Computed values

[r2SCAN] In-Zn-O in the amorphous phase (In:Zn at. ratio 1:3), In atom (bonded to 5 O; 3.82 Å from the defect) at an O vacancy (charge +2; the missing O was bonded to 2 In and 2 Zn; nearest metals In at 2.1 Å, Zn at 2.6 Å, Zn at 2.6 Å, In at 2.7 Å and Zn at 3.2 Å) (remark: such values missed their lab check, which had only other elements; a learned potential made the glass; includes a lasting rearrangement of the glass): ¹¹⁵In NMR quadrupolar coupling parameter C_Q = 259 MHz, EFG tensor asymmetry = 0.65
[rev-vdW-DF2] (CH3)3CNH adsorbed on Si-terminated hexagonal MoSi2(10-11): shortest N-Si distance (adsorbate N, surface Si) = 1.84 Å, shortest N-Mo distance (adsorbate N, surface Mo) = 2.35 Å, r_max(C–C), adsorbate-internal bonds = 1.54 Å, C–N bond length in the adsorbate = 1.52 Å